Computed values

At the HSE06 level, BaY2PdO5 (P4/mbm) shows a theoretical min. direct gap of 4.06 eV and a theoretical band gap with SOC of 3.89 eV. At the r2SCAN level, AuCuRb₂O₄ (Amm2) shows a ΔEf of -1.00 eV/atom. According to r2SCAN, Sn₂CuPt₄Ba (R3̄m) has a ΔEf of -0.56 eV/atom. According to r2SCAN+U, InAu₂NiO₆ (C2/c) has a single-crystal elastic constant C44 of 33.3 GPa, a single-crystal elastic constant C55 of 54.3 GPa, a single-crystal elastic constant C66 of 89.7 GPa, a single-crystal elastic constant C15 of 73.4 GPa, a single-crystal elastic constant C25 of 10.6 GPa and a single-crystal elastic constant C35 of 7.7 GPa. According to r2SCAN+rVV10, NpCl₂F (Cm) has a me* (DOS) of 11 m₀, a Nc at 300 K of 9.5e+20 cm⁻³, a ΔE to next CB (same spin) of 0.03 eV, a spin splitting between the conduction band edges of 0.79 eV, a DOS effective mass m*_DOS (holes) of 16 m₀ and a valence-band effective DOS at 300 K of 1.6e+21 cm⁻³. According to r2SCAN, ZrInCuSe₃ (P2₁/m) has a Bader volume averaged over Cu sites of 13.4 Å³, a Bader volume averaged over In sites of 28.9 Å³, a Bader volume averaged over Zr sites of 13.5 Å³ and a Bader volume averaged over Se sites of 30.4 Å³. According to r2SCAN, GaZn₅Cu₄ (C2/m) has an average volume per atom of 13.7 Å3/atom. According to r2SCAN, Sr3Pt2Ga4 (C2/m) has a theoretical VBM–CBM gap of 0.00 eV.